## amorphous In-Ga-Zn oxide (In:Ga:Zn = 2:1:1), O atom (neighbours In at 2.05 Å (which has 5 O), In at 2.15 Å (5 O), Zn at 2.20 Å (4 O), In at 2.23 Å (6 O); 2.61 Å from the defect) at interstitial H (charge -1; as H on metal; nearest metals Zn at 1.7 Å, In at 1.9 Å, In at 2.6 Å, Zn at 2.7 Å and In at 3.0 Å)
r2SCAN results
remark: not checked against measurements; a learned potential made the glass; usually not the lowest form at this charge; without the cell's charged background, about 0.2 eV higher per unit of positive charge; with the core hole its sign may differ
initial-state O 1s core-level shift (CLS) from the mean O binding energy in the defect-free film: -0.45 eV
initial-state contribution to the O 1s binding energy shift, referenced to the same atom with no defect present: -0.53 eV

## H-terminated Si(100)-(2×1), one H per surface dimer atom, reaction Si-H* + SiH3(NSi2H6) → Si-NSi2H6* + SiH4, 1.18 nm² cell
ωB97M-V//r²SCAN+rVV10 with a CCSD(T) cluster correction results
remark: r2SCAN+rVV10 missed its lab check on barriers; the saddle covers only part of the step
transition-state energy referenced to the reactants at infinite separation: 1.27 eV

## O2 interstitial in amorphous Ga2O3, mean over sites beside voids, Fermi level at the conduction band minimum, against O2 gas
HSE06 (relaxed in HSE06) results
remark: a learned potential made the glass; not checked against measurements, and a related check on crystals missed; without dispersion
ΔE_f (charge 0): 0.89 eV
ΔE_f (charge -1): -0.03 eV
ΔE_f (charge -2): -1.21 eV

## m-HfO2, Ru at an interstitial site (Ru_{i}), net spin 2 μB at charge +4 and 1 μB at charge +3
HSE06 results
remark: an unsure charge correction; the host also self-traps holes; such barriers missed their lab check, and real ones can be far lower
hole capture barrier E_b (classical, CCD, initial charge state q = +3): 0.00 eV
Marcus barrier for hole capture in charge state +3: 0.00 eV

## titanium impurity at the CSL Σ9 (221)[1-10] symmetric tilt boundary in fcc copper, substituting on the most open Cu site, one solute atom per 0.77 nm²
r2SCAN results
remark: this method missed its lab check
dopant or impurity segregation energy, bulk Cu substitutional site as zero (negative if trapped): -0.23 eV

## Co(0001) (FM state) with Si on one Co site 1.9 Å deep
RPBE on rescaled rev-vdW-DF2 geometries results
remark: the same calculation in rev-vdW-DF2 missed its lab check on pure metals
Si-on-Co substitutional formation energy E_form with chemical potentials from the elemental solids (Co ferromagnetic): -0.70 eV
energy change on moving the impurity to this site from an equivalent site 4.0 Å below the surface: 0.15 eV

## the gas-phase reaction Sn(NHtBu)4 → Sn(NH2)(NHtBu)3 + Me2C=CH2
transition-state theory on r²SCAN-D4//PBE0-D3(BJ) results
remark: not checked against measurements
log10(k∞/s⁻¹) at 200 °C: -15.3
log10(k∞/s⁻¹) at 300 °C: -10.4
log10(k∞/s⁻¹) at 400 °C: -6.9

## lone Ni atom on a substrate-free h-BN monolayer with a four-atom hole left by taking out one N and its three nearest neighbours, where it lands, in a periodic sheet of 68 atoms
r²SCAN+rVV10 results
ε_HOMO relative to E_vac on the atom's side: -5.95 eV
E_LUMO − E_vac (atom side): -5.26 eV